DFT results

Crystal, Case, Functional, Remark, Result
"4H-SiC(0001) saturated with OH, one on every outermost Si atom", "reaction O-H* + SiH3(NiPr2) → O-SiH3* + HNiPr2 (first ligand exchange), lateral cell area of 0.98 nm²", HSE06-D3(BJ)//r2SCAN+rVV10, r2SCAN+rVV10 missed its lab check on barriers; a higher saddle may lie on the way; a lower path may exist; on the hexagonally stacked one of this polytype's two terraces, activation energy from the adsorbed state 0.68 eV; E_TS relative to separated reactants 0.13 eV
amorphous InGaZnO_x (In/Ga/Zn molar ratio 5/1/3), "O atom (of a hydroxyl; neighbours Zn at 2.02 Å (which has 4 O), Zn at 2.03 Å (4 O), Zn at 2.08 Å (4 O); H at 0.997 Å; 1.0 Å from the defect) at interstitial H (charge +1; as a hydroxyl; nearest metals Zn at 2.3 Å, Zn at 2.4 Å, Zn at 2.6 Å, In at 2.8 Å and Zn at 3.0 Å)", r2SCAN ΔSCF, "a learned potential made the glass; without the cell's charged background, about 0.2 eV higher per unit of positive charge", XPS chemical shift ΔE_b of the O 1s level relative to its mean in the defect-free film 1.65 eV
amorphous In-Ga-Zn oxide (In:Ga:Zn = 3:2:1), "O atom (neighbours Ga at 1.81 Å (which has 4 O), Ga at 1.88 Å (5 O), In at 2.10 Å (6 O); 3.44 Å from the defect) at an O vacancy (charge 0; the missing O was bonded to 3 In and 1 Ga; nearest metals In at 1.9 Å, In at 2.1 Å, In at 2.4 Å, Ga at 2.4 Å and Ga at 3.7 Å), 1 eV broadening, energy scale calibrated to ZnO's measured peak", r2SCAN with half a core hole, not checked against measurements; a learned potential made the glass; it may ionize in a larger cell, absolute height of the 1st of 4 peaks in the oxygen K-edge absorption spectrum 0.80 Mb; O K-edge absorption cross section at the 2nd of 4 peaks 0.85 Mb; O K-edge NEXAFS cross section at the 3rd of 4 maxima 1.22 Mb; peak absorption cross section σ_peak at the oxygen K edge (4th peak out of 4) 0.43 Mb
the reaction cyclo[CH2CH2CH2CHCHCH]* → chd* + H* on Si/Ti-terminated Ti5Si3(0001), "chd: 1,3-cyclohexadiene", harmonic transition-state theory on rev-vdW-DF2, this method missed its lab check on barriers; the program warned about an electronic state, "log10(k_f/s⁻¹) at 200 °C 7.8; log10(k_f/s⁻¹) at 300 °C 8.6; log10(k_f/s⁻¹) at 400 °C 9.2; log10 of the site-normalized backward rate constant in s⁻¹ at unit coverages, 300 °C -1.5"
zircon-type HfSiO4, Ni incorporated on the Hf sublattice, r²SCAN, this charge state isn't settled, Bader charge of the Ni atom in charge state 0 1.56 e
amorphous InGaZnO_x (In/Ga/Zn molar ratio 1/3/2), "O atom (bonded to 3 Ga; 3.50 Å from the defect) at an O vacancy (charge +2; the missing O was bonded to 1 In, 2 Ga and 1 Zn; nearest metals In at 2.1 Å, Zn at 2.3 Å, Ga at 2.4 Å, Ga at 2.4 Å and In at 2.8 Å)", r²SCAN, such values missed their lab check; a learned potential made the glass, ¹⁷O C_Q 4.81 MHz; asymmetry η_Q of the quadrupole coupling tensor 0.39
Si3H8* + Br* → SiH3SiH2SiH2* + HBr* on Si-terminated tetragonal MoSi2(112) at a precoverage of 6.5 Br/nm², lateral cell area: 1.24 nm², optB88-vdW//rev-vdW-DF2, "not checked against measurements; the surface itself rearranges; the layer rearranges into a higher form than its reference, and a lower one may exist; the layer has a lower arrangement that the search missed", ΔE of reaction with adsorbates at infinite separation 1.05 eV
"shorted parallel-plate capacitor made of (0001)-oriented WZ Zn0.67Mg0.33O and (111)-oriented, titanium-terminated TiC electrodes", "8 cation planes across the film, ordered cation sublattice with zigzag chains of the minority species, film's in-plane lattice imposed on NaCl-type TiC, no domain walls", RPBE on r2SCAN+rVV10 geometries, "the same calculation in r2SCAN+rVV10 missed its lab check; the electrode is strained by up to 6.1%; an interface reacted; carriers spilled into the film in r2SCAN+rVV10, so barriers and fields reflect a pinned band edge, not the interface; includes any change in the interface's bonding", n-type SBH difference between polarization states (away from minus toward the electrode) -1.05 eV